When a (110)-oriented surface of (B2P3H12)(BF4) [P1] is calculated with r2SCAN+rVV10, the E_surf is 0.12 J m⁻².
We ran r2SCAN+rVV10 on Nb3O5F4 [C2/m] and found that its E_f is -3.12 eV per atom.